We ran DFT-r2SCAN on NdIrP [I41md] (remark: metallic, and in good metals electrons carry most of the heat) and found that its bulk over shear modulus is 3.02, its longitudinal sound speed is 4.56 km/s, its transverse sound speed is 2.19 km/s, its mean sound speed is 2.46 km/s, its Debye temperature is 270 K and its minimum lattice thermal conductivity is 0.68 W/(m K).
When intermetallic La2CrAl3 [R-3m] is calculated with DFT-r2SCAN (remark: metallic, and in good metals electrons carry most of the heat), the bulk over shear modulus is 1.41, the longitudinal sound speed is 5.07 km/s, the transverse sound speed is 3.06 km/s, the mean sound speed is 3.39 km/s, the Debye temperature is 357 K and the minimum lattice thermal conductivity is 0.78 W/(m K).
We ran DFT-r2SCAN on Sr2PdHfO6 (strontium palladium hafnium oxide) [P21/c] and found that its bulk over shear modulus is 2.02, its longitudinal sound speed is 6.32 km/s, its transverse sound speed is 3.45 km/s, its mean sound speed is 3.85 km/s, its Debye temperature is 490 K and its minimum lattice thermal conductivity is 1.3 W/(m K).
We ran DFT-r2SCAN on SrMoNiP2 [I-4m2] (remark: metallic, and in good metals electrons carry most of the heat) and found that its bulk over shear modulus is 2.05, its longitudinal sound speed is 5.15 km/s, its transverse sound speed is 2.80 km/s, its mean sound speed is 3.12 km/s, its Debye temperature is 351 K and its minimum lattice thermal conductivity is 0.85 W/(m K).
We ran DFT-r2SCAN on intermetallic TiMoIr6 [P-6m2] (remark: metallic, and in good metals electrons carry most of the heat) and found that its bulk over shear modulus is 1.70, its longitudinal sound speed is 5.70 km/s, its transverse sound speed is 3.27 km/s, its mean sound speed is 3.64 km/s, its Debye temperature is 446 K and its minimum lattice thermal conductivity is 1.2 W/(m K).
We ran r2SCAN+rVV10 on Bi5S8 [F-43m] (remark: metallic, and in good metals electrons carry most of the heat) and found that its bulk over shear modulus is 5.34, its longitudinal sound speed is 2.84 km/s, its transverse sound speed is 1.10 km/s, its mean sound speed is 1.25 km/s, its Debye temperature is 120 K and its minimum lattice thermal conductivity is 0.29 W/(m K).
We ran DFT-r2SCAN on intermetallic ScAg8Al4 [I4/mmm] (remark: metallic, and in good metals electrons carry most of the heat) and found that its bulk over shear modulus is 2.68, its longitudinal sound speed is 4.50 km/s, its transverse sound speed is 2.25 km/s, its mean sound speed is 2.52 km/s, its Debye temperature is 291 K and its minimum lattice thermal conductivity is 0.75 W/(m K).
When Cs2V4O9 [I-42d] is calculated with r2SCAN+U, the bulk over shear modulus is 2.13, the longitudinal sound speed is 4.15 km/s, the transverse sound speed is 2.23 km/s, the mean sound speed is 2.49 km/s, the Debye temperature is 290 K and the minimum lattice thermal conductivity is 0.73 W/(m K).
We ran r2SCAN+rVV10 on C22H28F2O9 [C2] and found that its bulk over shear modulus is 2.53, its longitudinal sound speed is 3.88 km/s, its transverse sound speed is 1.97 km/s, its mean sound speed is 2.21 km/s, its Debye temperature is 318 K and its minimum lattice thermal conductivity is 1.0 W/(m K).
When NiCr2Te6 (nickel chromium telluride) [P-31m] is calculated with r2SCAN+rVV10 (remark: metallic, and in good metals electrons carry most of the heat), the bulk over shear modulus is 3.47, the longitudinal sound speed is 2.77 km/s, the transverse sound speed is 1.26 km/s, the mean sound speed is 1.43 km/s, the Debye temperature is 144 K and the minimum lattice thermal conductivity is 0.34 W/(m K).
When intermetallic TiCoIrGa [F-43m] is calculated with DFT-r2SCAN (remark: metallic, and in good metals electrons carry most of the heat), the bulk over shear modulus is 2.38, the longitudinal sound speed is 5.37 km/s, the transverse sound speed is 2.79 km/s, the mean sound speed is 3.12 km/s, the Debye temperature is 390 K and the minimum lattice thermal conductivity is 1.1 W/(m K).
When intermetallic Cu7Ag2 [I4/mmm] is calculated with DFT-r2SCAN (remark: metallic, and in good metals electrons carry most of the heat), the bulk over shear modulus is 5.08, the longitudinal sound speed is 4.32 km/s, the transverse sound speed is 1.71 km/s, the mean sound speed is 1.94 km/s, the Debye temperature is 246 K and the minimum lattice thermal conductivity is 0.79 W/(m K).
We ran r2SCAN+U on Ni3OF5 [Amm2] and found that its bulk over shear modulus is 2.82, its longitudinal sound speed is 6.14 km/s, its transverse sound speed is 3.01 km/s, its mean sound speed is 3.38 km/s, its Debye temperature is 453 K and its minimum lattice thermal conductivity is 1.4 W/(m K).
When ZnSnAs2 [P-4m2] is calculated with r2SCAN+rVV10, the bulk over shear modulus is 1.83, the longitudinal sound speed is 4.52 km/s, the transverse sound speed is 2.54 km/s, the mean sound speed is 2.82 km/s, the Debye temperature is 288 K and the minimum lattice thermal conductivity is 0.63 W/(m K). Experiment gives ZnSnAs2 (I-42d) a transverse speed of sound of 2.49 km/s and a Debye temperature of 271 K (from data near 4 K, thermal conductivity).
We ran DFT-r2SCAN on intermetallic CaIrZn11 [C2/m] (remark: metallic, and in good metals electrons carry most of the heat) and found that its bulk over shear modulus is 2.28, its longitudinal sound speed is 4.36 km/s, its transverse sound speed is 2.30 km/s, its mean sound speed is 2.57 km/s, its Debye temperature is 307 K and its minimum lattice thermal conductivity is 0.80 W/(m K).
When intermetallic Ba2SrCu2 [P4/mbm] is calculated with DFT-r2SCAN (remark: metallic, and in good metals electrons carry most of the heat), the bulk over shear modulus is 1.95, the longitudinal sound speed is 2.64 km/s, the transverse sound speed is 1.46 km/s, the mean sound speed is 1.62 km/s, the Debye temperature is 147 K and the minimum lattice thermal conductivity is 0.29 W/(m K).
We ran DFT-r2SCAN on Na3FeS3 [P21/c] and found that its bulk over shear modulus is 2.15, its longitudinal sound speed is 4.44 km/s, its transverse sound speed is 2.38 km/s, its mean sound speed is 2.66 km/s, its Debye temperature is 283 K and its minimum lattice thermal conductivity is 0.66 W/(m K).
We ran DFT-r2SCAN on Pd4Cu5B (palladium copper boride) [C2/m] (remark: metallic, and in good metals electrons carry most of the heat) and found that its bulk over shear modulus is 5.20, its longitudinal sound speed is 4.59 km/s, its transverse sound speed is 1.79 km/s, its mean sound speed is 2.03 km/s, its Debye temperature is 259 K and its minimum lattice thermal conductivity is 0.84 W/(m K).
We ran DFT-r2SCAN on intermetallic HfPd2Au2 [C2/m] (remark: metallic, and in good metals electrons carry most of the heat) and found that its bulk over shear modulus is 3.03, its longitudinal sound speed is 4.03 km/s, its transverse sound speed is 1.93 km/s, its mean sound speed is 2.17 km/s, its Debye temperature is 253 K and its minimum lattice thermal conductivity is 0.67 W/(m K).
We ran DFT-r2SCAN on Yb2Ni12As7 [P-6] (remark: metallic, and in good metals electrons carry most of the heat) and found that its bulk over shear modulus is 3.29, its longitudinal sound speed is 4.81 km/s, its transverse sound speed is 2.24 km/s, its mean sound speed is 2.52 km/s, its Debye temperature is 315 K and its minimum lattice thermal conductivity is 0.91 W/(m K).
We ran r2SCAN+rVV10 on (NO)(IF5)(NO3) [P-1] and found that its bulk over shear modulus is 1.89, its longitudinal sound speed is 2.92 km/s, its transverse sound speed is 1.63 km/s, its mean sound speed is 1.81 km/s, its Debye temperature is 228 K and its minimum lattice thermal conductivity is 0.62 W/(m K).
We ran DFT-r2SCAN on La3NiAl3Ge2 (lanthanum nickel aluminum germanide) [P-62m] (remark: metallic, and in good metals electrons carry most of the heat) and found that its bulk over shear modulus is 2.09, its longitudinal sound speed is 4.57 km/s, its transverse sound speed is 2.47 km/s, its mean sound speed is 2.76 km/s, its Debye temperature is 291 K and its minimum lattice thermal conductivity is 0.67 W/(m K).
We ran DFT-r2SCAN on intermetallic La2Pd2Pt [Immm] (remark: metallic, and in good metals electrons carry most of the heat) and found that its bulk over shear modulus is 3.85, its longitudinal sound speed is 3.49 km/s, its transverse sound speed is 1.53 km/s, its mean sound speed is 1.73 km/s, its Debye temperature is 181 K and its minimum lattice thermal conductivity is 0.45 W/(m K).
We ran r2SCAN+U+rVV10 on KV2Br6 [C2/m] and found that its bulk over shear modulus is 2.15, its longitudinal sound speed is 2.95 km/s, its transverse sound speed is 1.58 km/s, its mean sound speed is 1.76 km/s, its Debye temperature is 168 K and its minimum lattice thermal conductivity is 0.35 W/(m K).
We ran DFT-r2SCAN on intermetallic Zr2PtZn16 [R3m] (remark: metallic, and in good metals electrons carry most of the heat) and found that its bulk over shear modulus is 1.82, its longitudinal sound speed is 4.91 km/s, its transverse sound speed is 2.76 km/s, its mean sound speed is 3.07 km/s, its Debye temperature is 374 K and its minimum lattice thermal conductivity is 0.97 W/(m K).
We ran DFT-r2SCAN on Cu4ZrS4 [I-42m] and found that its bulk over shear modulus is 2.26, its longitudinal sound speed is 5.18 km/s, its transverse sound speed is 2.73 km/s, its mean sound speed is 3.05 km/s, its Debye temperature is 345 K and its minimum lattice thermal conductivity is 0.85 W/(m K).
When intermetallic Mg7Au2 [P-3m1] is calculated with DFT-r2SCAN (remark: metallic, and in good metals electrons carry most of the heat), the bulk over shear modulus is 2.81, the longitudinal sound speed is 4.00 km/s, the transverse sound speed is 1.97 km/s, the mean sound speed is 2.21 km/s, the Debye temperature is 243 K and the minimum lattice thermal conductivity is 0.60 W/(m K).
When intermetallic ZrNi2Zn [Fm-3m] is calculated with DFT-r2SCAN (remark: metallic, and in good metals electrons carry most of the heat), the bulk over shear modulus is 3.64, the longitudinal sound speed is 5.16 km/s, the transverse sound speed is 2.32 km/s, the mean sound speed is 2.61 km/s, the Debye temperature is 324 K and the minimum lattice thermal conductivity is 0.95 W/(m K).
We ran r2SCAN+rVV10 on C13H9CoNO5 [C2/c] and found that its bulk over shear modulus is 3.06, its longitudinal sound speed is 5.00 km/s, its transverse sound speed is 2.39 km/s, its mean sound speed is 2.69 km/s, its Debye temperature is 364 K and its minimum lattice thermal conductivity is 1.1 W/(m K).
When Sc4Ag2InAl [R-3m] is calculated with DFT-r2SCAN (remark: metallic, and in good metals electrons carry most of the heat), the bulk over shear modulus is 2.12, the longitudinal sound speed is 5.00 km/s, the transverse sound speed is 2.69 km/s, the mean sound speed is 3.00 km/s, the Debye temperature is 326 K and the minimum lattice thermal conductivity is 0.77 W/(m K).
We ran DFT-r2SCAN on Rh2AuGe (rhodium gold germanide) [P4/mmm] (remark: metallic, and in good metals electrons carry most of the heat) and found that its bulk over shear modulus is 3.26, its longitudinal sound speed is 4.54 km/s, its transverse sound speed is 2.12 km/s, its mean sound speed is 2.39 km/s, its Debye temperature is 290 K and its minimum lattice thermal conductivity is 0.81 W/(m K).
We ran r2SCAN+rVV10 on Y6C2N [C2/m] (remark: metallic, and in good metals electrons carry most of the heat) and found that its bulk over shear modulus is 2.01, its longitudinal sound speed is 5.00 km/s, its transverse sound speed is 2.74 km/s, its mean sound speed is 3.05 km/s, its Debye temperature is 323 K and its minimum lattice thermal conductivity is 0.74 W/(m K).